Computed values

AgInSiTe4 (I-4, #82) (temperature: 300) was studied in r2SCAN+rVV10, where its c-axis κ_lat at 300 K from first-principles Boltzmann transport (r²SCAN) equals 2.24 W/m-K.